First-principles data

AuRhO2 in R-3m, +5.4% shear strain between [1-100] and [0001] | PBEsol (remark: doubtful: two programs disagree under PBEsol) | directionally averaged hole effective mass (harmonic mean) 2.135 mₑ | median photon energy of the optical transitions 2.651 eV
C12H10P2Te2 in P1, No. 1 | r2SCAN+D3(BJ) | directionally averaged hole effective mass (harmonic mean) 0.956 mₑ
C5H4F2OS2 in C2/c, No. 15, +1.5% (100) biaxial strain, out-of-plane dimension fixed | r2SCAN+rVV10 (remark: doubtful) | directionally averaged hole effective mass (harmonic mean) 3.627 mₑ
ordered W0.5Mo0.5S0.5Se1.5 in P2_1/m, No. 11, under 1.5 GPa | vdW-DF2 | directionally averaged hole effective mass (harmonic mean) 0.954 mₑ